Calculations on Hf2S4BrCl3 (space group P1) with HISS (remark: doubtful: it includes the strain energy of another functional's geometry) yield an energy of mixing ΔE_mix (reference states: HfS2Br2 and HfS2Cl2, both in space group P-1) of 1.913 meV per atom.
Calculations on ordered HfS2Br1.5Cl0.5 (space group P1, No. 1) with r2SCAN (remark: doubtful: it includes the strain energy of another functional's geometry) yield an energy of mixing ΔE_mix (reference states: HfS2Br2 and HfS2Cl2, both in space group P-1) of 2.092 meV per atom.